Computed values

compound  space group  system  method  remark  result  measured
wurtzite magnesium telluride  P6₃mc, hexagonal  at 1 gigapascals  rSCAN  -  computed E_g (direct) 3.195 eV  MgTe (β, wurtzite, P63mc) at ambient pressure: band gap 3.49 eV (direct)
In₃AlN₄  Cm, monoclinic  (001)-plane biaxial strain: +0.75%  DFT-PBEsol  -  computed E_g (direct) 0.377 eV  -
CdHgS₂  R3m, rhombohedral  (0001)-plane biaxial strain: +1.2%  DFT-r2SCAN  -  computed E_g (direct) 0.454 eV  -
ZnMnO2  P4mm  -  DFT (LDA)  -  magnetization M 0.99 μB per atom  -
Cd2SeTe  P3m1  at 8 GPa  PBE+D3(BJ)  without LO-TO splitting  highest optical phonon frequency at Γ 219 1/cm  -
HgZnOSe  P3m1, trigonal  -  MACE-MPA-0 (machine-learned potential)  -  ΔH_f -0.48 eV per atom  -
Ti₂ZrMoS₈  C2/m, monoclinic  -  MACE-MPA-0 (machine-learned potential)  -  ΔH_f -1.12 eV per atom  -
Pb₂TiSnO₆  P4/mmm, tetragonal  P4/mmm atomic arrangement with 67% mixed pairs  LAK  doubtful: it includes the strain energy of another functional's geometry  E − E(Fm3̄m ordering) 6.073 meV per atom  -
Mg₃Cu₃As₄  P4̄3m, cubic  -  DFT-PBE  -  unit-cell parameter a 5.892 Å; mass density 4.573 g/cm³; mean nearest-neighbour (NN) spacing 2.526 Å; shortest Mg–neighbor distance in the first coordination shell 2.686 Å; longest center-to-vertex distance in the Mg coordination polyhedron 2.946 Å  -
RuNi  R-3m  +2% biaxial strain in the (0001) plane, other dimensions held  WC  -  density of electronic states g(E) within roughly 0.2 eV on either side of the Fermi level 1.491 states/eV per atom  -
TaMoS₃Se  P3m1, trigonal  (0001)-plane biaxial strain: +1%  rev-vdW-DF2  -  cell volume per atom 19.6 Å³/atom  -
ZrSn₂S₆  C2/m, monoclinic  -2.25% (001) biaxial strain, out-of-plane dimension fixed  rev-vdW-DF2  -  hole eff. mass (directional harmonic avg.) 0.919 m₀; E_strained − E_unstrained 11.94 meV per atom; average in-plane normal stress (+ tensile, − compressive) -3.679 GPa  -